Calculated properties

Within PET-OMat-S (machine-learned potential), ordered Ba₀.₅Sr₀.₅PtP (P-3m1, No. 164) is found to have an atomic volume of 23.5 Å³/atom.